When substitutional Br on the S site (Br_{S}) in LaLuS₃ (space group Pnma, no. 62) is calculated with the study of a defect in HSE06 (with r²SCAN+rVV10's lattice and size correction), the Br donor level below the conduction band minimum (HSE06) is 0.27 eV and the deepest defect level from the nearest band edge (HSE06) is 0.27 eV.
When Na4P2Se6 (space group C2/m) is calculated with DFT-HSE06, the calculated smallest valence-to-conduction band separation at the same k-point is 2.77 eV and the calculated fundamental gap including spin–orbit effects is 2.72 eV.
We ran r²SCAN, averaged at 300 K, over all directions on Li₃Cu₂Al₅S₁₀ (space group Pna2₁, no. 33) and found that its average effective mass of holes is 3.37 mₑ.
When TlBiSn₆Te₈ (space group Fm3̄m, no. 225) is calculated with r²SCAN+rVV10, the Wulff-averaged surface energy is 0.34 J m⁻², the flatness of the equilibrium crystal habit is 1, the elongation of the Wulff shape is 1, the degree of sphericity of the equilibrium crystal habit is 0.93 and the energy of formation for a particle 5 nanometres in size is -0.201 eV atom⁻¹.
We ran r²SCAN+rVV10, for its lowest face on Hf₁₅N₁₆ (space group R3̄m, no. 166) and found that its E_surf is 0.34 J m⁻² and its Φ is 6.17 eV.
When a (0001) slab of Mg₈Hg₄Ti₈O₁₁ (space group P3̄m1, no. 164) is calculated with DFT-r2SCAN, the vacuum work function is 4.31 eV.
When Na7PO6 (space group P212121) is calculated with a learned potential, on a structure that the potential relaxed and DFT didn't, the equilibrium volume V0 from ML force field relaxation only (no DFT relaxation) is 13.16 A^3/atom, the ΔEf with both energy and relaxation from an ML potential instead of DFT is -1.978 eV atom⁻¹ and the ML-potential decomposition energy (negative if stable, structure relaxed by the potential and not by DFT) is 46 meV atom⁻¹.
When BiB3O6 (space group Pca21) is calculated with r²SCAN+rVV10, the G-modulus is 118 GPa and the modulus of elasticity is 283 GPa.